chalcopyrite SnMgP2, temperature: 300 by Boltzmann equation in PET-MAD, on a structure that the potential relaxed and DFT didn't => average κL at 300 K (MLIP, BTE) 16.28 W/m-K, κL along the highest-κL direction (BTE, MLIP, 300 K) 17.03 W/m-K, Boltzmann-transport lattice thermal conductivity κl along the poorest-conducting direction at 300 K from a machine-learned force field 15.91 W/m-K, ratio of largest to smallest principal lattice thermal conductivity at 300 K from the phonon Boltzmann equation with a machine-learnt potential 1.07, mean phonon thermal conductivity κph at 300 K for isotopically pure material (Boltzmann transport, machine-learned force field) 17.11 W/m-K, avg. phonon linewidth/frequency (300 K, BTE, ML potential) 0.74 %